First-principles data

r2SCAN meta-GGA predicts that Ca₂MgIr₄Sn₃ (#115) has a states at Fermi level with spin-orbit coupling of 0.43 per eV per atom.

r2SCAN meta-GGA gives Sr2Ir2In3Sn (Cm) a states at Fermi level with spin-orbit coupling of 0.45 per eV per atom.

r2SCAN+rVV10 predicts that Y₂PdTe (#166) has a states at Fermi level with spin-orbit coupling of 0.64 per eV per atom.

r2SCAN meta-GGA predicts that TaV2Ga2 (C2/m) has a states at Fermi level with spin-orbit coupling of 0.50 per eV per atom.

r2SCAN meta-GGA predicts that Pd14GaSn (P4/mmm) has a states at Fermi level with spin-orbit coupling of 0.86 per eV per atom.

r2SCAN meta-GGA predicts that K₃Na₄Hg₄ (#71) has a states at Fermi level with spin-orbit coupling of 0.41 per eV per atom.

r2SCAN meta-GGA predicts that Y₃Ni₂Sn₃ (#63) has a states at Fermi level with spin-orbit coupling of 0.37 per eV per atom.

r2SCAN+rVV10 predicts that AgSn₂GeAs₄ (#121) has a states at Fermi level with spin-orbit coupling of 0.28 per eV per atom.